{"formula": "Os11W4Gd4", "sg": "R-3m", "xc": "DFT-r2SCAN", "highest magnetic moment on any atom [μB]": 7.10, "magnetization [T]": 0.98, "abs(P(EF)) [%]": 2, "E(lowest non-FM order) − E(FM) [meV per magnetic atom]": 0.0}
{"formula": "Bi4PtRh", "sg": "C2/m", "case": "nonmagnetic calculation", "xc": "DFT-r2SCAN", "atomic volume [Å3/atom]": 25.9}
{"formula": "BaSrVO4", "sg": "P4/nmm", "xc": "r²SCAN+U", "atomic volume [Å3/atom]": 14.3}
{"formula": "alpha-HgS", "measured": "formation enthalpy -58.2 kJ/mol, or -0.302 eV/atom (α (cinnabar), 298 K)", "xc": "DFT-r2SCAN", "formation energy per atom [eV/atom]": -0.24}
{"formula": "FeLi2S2", "sg": "P3m1", "xc": "DFT-r2SCAN", "atomic volume [Å3/atom]": 16.3}
{"formula": "L21 GaCu2Sc", "xc": "DFT-PBE", "incompressibility [GPa]": 106}
{"formula": "Li2Ca3", "sg": "I4/mmm", "xc": "DFT-r2SCAN", "total magnetic moment per atom [μB/atom]": 0.00}
{"formula": "TaLa2RbO6", "sg": "P-31m", "xc": "DFT-HSE06", "calculated band gap [eV]": 4.88}
{"formula": "BeNi2Si2", "sg": "P3m1", "xc": "DFT-r2SCAN", "atomic volume [Å3/atom]": 11.3}
{"formula": "Ca2FeReO6", "sg": "P21/c", "xc": "DFT-r2SCAN", "atomic volume [Å3/atom]": 11.5}
{"formula": "GaZnBa", "sg": "P6/mmm", "xc": "DFT-r2SCAN", "formation energy per atom [eV/atom]": -0.38}
{"formula": "Os3YB2", "sg": "Imma", "xc": "DFT-r2SCAN", "total magnetic moment per atom [μB/atom]": 0.00}